Simulation summary

At the PBEsol + harmonic transition-state theory on rescaled r2SCAN geometries and vibrations level, B migration by the interstitial mechanism in V2N [P-31m] (in the fastest direction, within the (001) plane, under 1 bar each of B2H6 and H2, as if the solution stayed dilute and no compound formed) (remark: not checked against measurements; the lowest interstitial has a host atom off its site, which may take a high barrier to reach; in the undisturbed crystal it would dissolve less, bind to vacancies more strongly and perhaps move faster; one saddle of the network is mostly a move of host atoms, with an assumed prefactor) shows a common logarithm of the permeability coefficient in atoms per metre per second at 100 °C of -11.9.

According to r2SCAN+rVV10 + harmonic transition-state theory on rescaled r2SCAN geometries and vibrations, O(i) diffusion in RuTi [#221] (at 1 bar O2, assuming a dilute solution and no compound formation) (remark: not checked against measurements; beyond the dilute limit, so only a formal value) has a common logarithm of the permeability coefficient in atoms per metre per second at 100 °C of 14.5, a common logarithm of the permeability coefficient in atoms per metre per second at 400 °C of 16.1 and a common logarithm of the permeability coefficient in atoms per metre per second at 800 °C of 17.0.

At the PBEsol + harmonic transition-state theory on rescaled r2SCAN geometries and vibrations level, He(i) diffusion in trinickel aluminide [#221] (helium pressure of 1 bar, dilute limit assumed, ignoring compound formation) (remark: not checked against measurements; run without spin, though r2SCAN would give the crystal moments) shows a common logarithm of the permeability coefficient in atoms per metre per second at 100 °C of -48.5, a common logarithm of the permeability coefficient in atoms per metre per second at 400 °C of -19.2 and a common logarithm of the permeability coefficient in atoms per metre per second at 800 °C of -5.6.

At the r2SCAN + harmonic transition-state theory level, C(i) diffusion in hafnium diboride [#191] (fastest diffusion direction, in the (001) plane, p(CH4) = p(H2) = 1 bar, assuming a dilute solution and no compound formation) (remark: not checked against measurements) shows a common logarithm of the permeability coefficient in atoms per metre per second at 100 °C of -74.7, a common logarithm of the permeability coefficient in atoms per metre per second at 400 °C of -29.1 and a common logarithm of the permeability coefficient in atoms per metre per second at 800 °C of -7.6.

At the PBEsol + harmonic transition-state theory on rescaled r2SCAN geometries and vibrations level, F(i) diffusion in osmium [#194] (along the [001] axis of most rapid transport, exposed to HF and H2 at 1 bar each, treated as a dilute solid solution with no compound precipitation) (remark: not checked against measurements; reaching this path from the most stable site may cost more) shows a common logarithm of the permeability coefficient in atoms per metre per second at 100 °C of -104.4, a common logarithm of the permeability coefficient in atoms per metre per second at 400 °C of -49.9 and a common logarithm of the permeability coefficient in atoms per metre per second at 800 °C of -24.6.

According to r2SCAN + harmonic transition-state theory, Ar migration by the interstitial mechanism in Mo3Si [Pm-3n] (under 1 bar of Ar, as if the solution stayed dilute and no compound formed) (remark: not checked against measurements; the small cell strains the interstitial, raising its energy) has a common logarithm of the permeability coefficient in atoms per metre per second at 100 °C of -177.3, a common logarithm of the permeability coefficient in atoms per metre per second at 400 °C of -91.6 and a common logarithm of the permeability coefficient in atoms per metre per second at 800 °C of -51.9.

According to r2SCAN + harmonic transition-state theory, P migration by the interstitial mechanism in Ti2N [P42/mnm] (at rest P takes a site of N and pushes that atom out, in the fastest direction, along [001], under 1 bar each of PH3 and H2, as if the solution stayed dilute and no compound formed) (remark: not checked against measurements; the lowest interstitial has a host atom off its site, which may take a high barrier to reach; in the undisturbed crystal it would dissolve less, bind to vacancies more strongly and perhaps move faster; one saddle of the network is mostly a move of host atoms, with an assumed prefactor; a lower path may have been missed; reaching this path from the most stable site may cost more) has a common logarithm of the permeability coefficient in atoms per metre per second at 100 °C of 5.1 and a common logarithm of the permeability coefficient in atoms per metre per second at 400 °C of 12.6.

At the r2SCAN+rVV10 + harmonic transition-state theory on rescaled r2SCAN geometries and vibrations level, Cl(i) diffusion in tantalum hemicarbide [#164] (ground state Cl_C with the C atom pushed out, fast direction lying in (001), p(HCl) = p(H2) = 1 bar, infinite dilution, compound formation suppressed) (remark: not checked against measurements; the lowest interstitial has a host atom off its site, which may take a high barrier to reach; in the undisturbed crystal it would dissolve less, bind to vacancies more strongly and perhaps move faster; one saddle of the network is mostly a move of host atoms, with an assumed prefactor; one hop wasn't confirmed by a DFT saddle, so a barrier may be higher; reaching this path from the most stable site may cost more) shows a common logarithm of the permeability coefficient in atoms per metre per second at 100 °C of -89.8, a common logarithm of the permeability coefficient in atoms per metre per second at 400 °C of -42.4 and a common logarithm of the permeability coefficient in atoms per metre per second at 800 °C of -20.3.

According to RPBE + harmonic transition-state theory, Ar(i) diffusion in cobalt [#225] (FM, p_Ar = 1 bar, assuming the solution stays dilute and no compound forms) (remark: not checked against measurements; the small cell strains the interstitial, raising its energy; the small cell strains the saddle, raising its energy) has a common logarithm of the permeability coefficient in atoms per metre per second at 100 °C of -135.0, a common logarithm of the permeability coefficient in atoms per metre per second at 400 °C of -67.8 and a common logarithm of the permeability coefficient in atoms per metre per second at 800 °C of -36.6.

At the PBEsol + harmonic transition-state theory on rescaled r2SCAN geometries and vibrations level, S(i) diffusion in dimolybdenum carbide [#60] (S on the C site with that atom kicked out in the ground state, along the fastest diffusion direction, [001], at 1 bar S2, assuming a dilute solution and no compound formation) (remark: not checked against measurements; the lowest interstitial has a host atom off its site, which may take a high barrier to reach; in the undisturbed crystal it would dissolve less, bind to vacancies more strongly and perhaps move faster; one saddle of the network is mostly a move of host atoms, with an assumed prefactor; reaching this path from the most stable site may cost more) shows a common logarithm of the permeability coefficient in atoms per metre per second at 100 °C of -27.7, a common logarithm of the permeability coefficient in atoms per metre per second at 400 °C of -7.7 and a common logarithm of the permeability coefficient in atoms per metre per second at 800 °C of 1.5.

According to PBEsol + harmonic transition-state theory on rescaled r2SCAN geometries and vibrations, F(i) diffusion in niobium [#229] (at 1 bar F2, assuming a dilute solution and no compound formation) (remark: not checked against measurements; beyond the dilute limit, so only a formal value) has a common logarithm of the permeability coefficient in atoms per metre per second at 100 °C of 33.7, a common logarithm of the permeability coefficient in atoms per metre per second at 400 °C of 26.7 and a common logarithm of the permeability coefficient in atoms per metre per second at 800 °C of 23.5.

At the r2SCAN + harmonic transition-state theory level, F(i) diffusion in molybdenum phosphide [#187] (along the [001] axis of most rapid transport, exposed to HF and H2 at 1 bar each, treated as a dilute solid solution with no compound precipitation) (remark: not checked against measurements) shows a common logarithm of the permeability coefficient in atoms per metre per second at 100 °C of -62.8, a common logarithm of the permeability coefficient in atoms per metre per second at 400 °C of -26.7 and a common logarithm of the permeability coefficient in atoms per metre per second at 800 °C of -9.9.

According to RPBE + harmonic transition-state theory on rescaled r2SCAN geometries and vibrations, Cl(i) diffusion in titanium aluminide [#123] (fastest diffusion direction [001], 1 bar Cl2, dilute limit assumed, compound formation neglected) (remark: not checked against measurements; run without spin, though r2SCAN would give the crystal moments) has a common logarithm of the permeability coefficient in atoms per metre per second at 100 °C of -34.4, a common logarithm of the permeability coefficient in atoms per metre per second at 400 °C of -11.0 and a common logarithm of the permeability coefficient in atoms per metre per second at 800 °C of 0.0.

At the r2SCAN + harmonic transition-state theory level, O(i) diffusion in zirconium disilicide [#63] (along the [100] axis of most rapid transport, exposed to H2O and H2 at 1 bar each, treated as a dilute solid solution with no compound precipitation) (remark: not checked against measurements; an unconverged hop may be higher) shows a common logarithm of the permeability coefficient in atoms per metre per second at 100 °C of -1.7, a common logarithm of the permeability coefficient in atoms per metre per second at 400 °C of 8.1 and a common logarithm of the permeability coefficient in atoms per metre per second at 800 °C of 12.8.

At the r2SCAN + harmonic transition-state theory level, I(i) diffusion in tantalum carbide [#225] (I on the C sublattice in equilibrium, displaced C ejected, ambient 1 bar of I2, dilute-limit, compound formation neglected) (remark: not checked against measurements; the small cell strains the interstitial, raising its energy; the small cell strains the saddle, raising its energy; a lower path may have been missed) shows a common logarithm of the permeability coefficient in atoms per metre per second at 100 °C of -246.9, a common logarithm of the permeability coefficient in atoms per metre per second at 400 °C of -129.1 and a common logarithm of the permeability coefficient in atoms per metre per second at 800 °C of -74.5.

According to RPBE + harmonic transition-state theory on rescaled r2SCAN geometries and vibrations, O migration by the interstitial mechanism in TaSi2 [P6222] (in the fastest direction, within the (001) plane, under 1 bar of O2, as if the solution stayed dilute and no compound formed) (remark: not checked against measurements; reaching this path from the most stable site may cost more) has a common logarithm of the permeability coefficient in atoms per metre per second at 100 °C of 5.9, a common logarithm of the permeability coefficient in atoms per metre per second at 400 °C of 11.2 and a common logarithm of the permeability coefficient in atoms per metre per second at 800 °C of 13.7.

At the r2SCAN+rVV10 + harmonic transition-state theory on rescaled r2SCAN geometries and vibrations level, He(i) diffusion in pentatitanium trisilicide [#193] (at 1 bar He, parallel to [001] (fastest direction), dilute-solution model ignoring compound formation) (remark: not checked against measurements) shows a common logarithm of the permeability coefficient in atoms per metre per second at 100 °C of -18.7, a common logarithm of the permeability coefficient in atoms per metre per second at 400 °C of -2.7 and a common logarithm of the permeability coefficient in atoms per metre per second at 800 °C of 4.8.